Calculated properties

r2SCAN predicts that Pt2Si in I4/mmm (in tension along [001], other stresses relaxed) has an interatomic distance for the most elongated Pt–Pt neighbor pair under 0% tensile strain of 2.979 Å, an interatomic distance for the most elongated Pt–Pt neighbor pair under 1% tensile strain of 3.009 Å, an interatomic distance for the most elongated Pt–Pt neighbor pair under 2.5% tensile strain of 3.054 Å, an interatomic distance for the most elongated Pt–Pt neighbor pair under 5% tensile strain of 3.128 Å, an interatomic distance for the most elongated Pt–Pt neighbor pair under 7.5% tensile strain of 3.203 Å and an interatomic distance for the most elongated Pt–Pt neighbor pair under 10% tensile strain of 3.277 Å.